Simulation summary

optB86b-vdW predicts that orthorhombic HfTaTi2N4 (Pmm2) (at the lattice parameters of HfZrTi2N4) has a computed band gap of 0.00 eV.
PET-OMat-S (machine-learned potential) predicts that orthorhombic Ag2GeSSe2 (Cmc21) has a formation energy of -0.20 eV per atom.
N12 gives cubic BaTiIrIn (F-43m) (remark: without LO-TO splitting) a highest zone-center phonon frequency of 164 cm⁻¹.
PET-OMat-S (machine-learned potential) gives RbBiS2 (R-3m) a mean lattice thermal conductivity at 300 K of 1.304 W/(m K), a lattice thermal conductivity across the c axis at 300 K of 1.444 W/(m K), a lattice thermal conductivity along the c axis at 300 K of 1.025 W/(m K) and a mean lattice thermal conductivity at 300 K with a single isotope of each element of 1.306 W/(m K).
r2SCAN predicts that tetragonal BaZn2SiSn (I4mm) has a density of 5.966 g/cm³, a mean distance to the nearest neighbour of 2.793 Å, a lattice constant a of 4.646 Å, a lattice constant c of 10.70 Å and a mean distance from the Si site to its 5 nearest neighbours of 2.626 Å.
LDA gives trigonal NiS2 (nickel disulphide) (P-3m1) (at the lattice parameters of NiSe2) a density of states within about 0.2 eV of the Fermi level of 0.528 states/eV per atom and a mean Fermi velocity of 3.239 10⁵ m/s.
PBEsol predicts that rhombohedral In3AlPAs3 (R3m) (uniaxial strain ∥ [1-100]: -1.5%) has a lowest optical phonon at the zone centre (negative if imaginary) of 35.36 cm⁻¹.
SevenNet-l3i5 (machine-learned potential) predicts that tetragonal Rb2CuF5 (P4/mmm) (remark: not the ground state; without LO-TO splitting) has a highest zone-center phonon frequency of 470 cm⁻¹.
r2SCAN predicts that In3Al2GaSb6 (C2/m) (remark: without LO-TO splitting) has a highest zone-center phonon frequency of 210 cm⁻¹.
GW (G0W0@r2SCAN) gives AlSiCN (P3m1) (at 2 GPa) a computed band gap of 4.74 eV.
PBEsol gives monoclinic CdSnSiO5 (C2/c) (uniaxial strain ∥ [001]: -0.8%) a volume of 12.2 Å³ per atom.
r2SCAN gives trigonal MgCd2O3 (P-3m1) (biaxially strained by +1.5% in the (0001) plane, cell otherwise fixed) an energy relative to the unstrained cell of 5.094 meV/atom and a mean in-plane stress, positive in tension of 4.768 GPa.